Simulation summary

Within r2SCAN meta-GGA, a dilute Cu impurity in Ir$_{3}$Si$_{4}$ (No. 62) (remark: it replaces Si; with a chemical potential of -0.45 eV for the replaced atom) is found to have an enthalpy of dissolution of the solute from its elemental form of -0.14 eV.
Within r2SCAN with HSE06 band edges, a Zn-on-Al antisite in ZnAl$_{2}$Se$_{4}$ (No. 82) (Wyckoff position 2b at (0, 0, 0.5), most favourable chemical potential limit for the defect) (remark: further charges may be stable) is found to have a formation energy in the +1 charge state with the Fermi level at the valence band maximum of 1.29 eV, a formation energy in the 0 charge state with the Fermi level at the valence band maximum of 0.96 eV and a formation energy in the -1 charge state with the Fermi level at the valence band maximum of 1.79 eV.